## rhombohedral LuLiTe$_{2}$ (space group R$\bar{3}$m, rhombohedral), (11$\bar{2}$0) slab, t$_{film}$ = 6.3 Å
DFT-HSE06 results
⟨d$_{NN}$⟩: 2.883 Å
slab thickness d between the centres of the outermost atoms: 4.459 Å
shortest interatomic contact: 2.813 Å

## monoclinic Al$_{2}$GeSiO$_{7}$ (space group Cc, monoclinic), neutral Ge antisite on the Si site (Ge$_{Si}$), 44-atom supercell, elemental reference states
MACE-MPA-0 (machine-learned potential) results
remark: doubtful: the cell isn't fully relaxed
E$_{f}$: 3.44 eV

## tetragonal In$_{2}$Mg$_{4}$N (space group I4$_{1}$/amd, tetragonal)
DFT-r2SCAN results
a-axis length: 4.383 Å
c lattice constant: 26.47 Å

## IrLaGe$_{2}$, (001)-cut slab, approximately 9 Å thick, with Pt on the outermost Ir sites
DFT-PBEsol results
work function Φ: 3.99 eV

## Y2ScZn (space group P4mm), (110) surface, 12.1 Å film
DFT-r2SCAN results
⟨d$_{NN}$⟩: 3.010 Å
slab thickness d between the centres of the outermost atoms: 9.876 Å
shortest interatomic contact: 2.759 Å

## M'-gadolinium tantalate, Ti substitutional on Ta (Ti$_{Ta}$), substitution level 1/4
DFT-HSE06 results
calculated maximum gap around the Fermi energy: 4.551 eV
calculated highest occupied to lowest unoccupied eigenvalue gap: 0.000 eV
net spin magnetic moment per cell: 27 μ_B
maximum local spin moment: 6.843 μ_B

## orthorhombic SnSi$_{7}$Ge$_{8}$ (space group Amm2, orthorhombic), neutral Si vacancy (V$_{Si}$) (site 4 of 4), 32-atom simulation cell
DFT-r2SCAN results
average outward movement of the atoms coordinating the defect site: -0.151 Å
largest displacement magnitude among host-lattice atoms: 0.375 Å

## orthorhombic ZrY$_{3}$As$_{4}$ (space group Cmmm, orthorhombic), Ge substitutional on As (Ge$_{As}$) (next to 4 Y and 2 Zr), substitution level 1/16
DFT-PBEsol results
electronic DOS in a window of about ±0.4 eV centered on the Fermi energy: 0.237 states/eV per atom

## Mg3Y3PtPd2 (space group P-62m)
DFT-HSE06 results
remark: doubtful: it includes the strain energy of another functional's geometry
formation energy from the elements: -0.87 eV atom⁻¹

## cubic AcOH (space group F$\bar{4}$3m, cubic), (110) slab, t$_{film}$ = 4.1 Å
DFT-HSE06 results
surface energy σ: 0.63 J/m^2

## orthorhombic CuCsSe (space group Cmcm, orthorhombic), (100) slab, t$_{film}$ = 8.2 Å
DFT-r2SCAN results
surface energy σ: 0.33 J/m^2

## cubic AlOsMoLi (space group F$\bar{4}$3m, cubic)
optB86b-vdW results
electronic DOS in a window of about ±0.4 eV centered on the Fermi energy: 0.228 states/eV per atom

## Pt5Sn2 (space group P4/mmm), Pd substituting for Pt (12-fold site), 1 in 20
DFT-r2SCAN results
energy of substitution: -0.30 eV

## tetragonal Hf$_{2}$ScSi$_{2}$ (space group P4/mbm, tetragonal)
DFT-PBEsol results
calculated E$_{gap}$: 0.00 eV

## tetragonal Hg$_{5}$Se$_{2}$Te$_{3}$ (space group I$\bar{4}$m2, tetragonal)
PET-MAD-S 1.6 (machine-learned potential) results
C44: 17.63 GPa
Poisson's ratio from the Hill-averaged bulk and shear moduli: 0.377
polycrystalline longitudinal sound velocity: 2.683 km s⁻¹
polycrystalline shear wave velocity: 1.193 km s⁻¹
Debye temperature Θ$_{D}$ from the average sound velocity: 124.7 K

## hexagonal YMg$_{6}$Ca$_{2}$ (space group P6/mmm, hexagonal), neutral Ca antisite on the Mg site (Ca$_{Mg}$), 27-atom simulation cell
DFT-r2SCAN results
average outward movement of the atoms coordinating the defect site: 0.088 Å
largest displacement magnitude among host-lattice atoms: 0.130 Å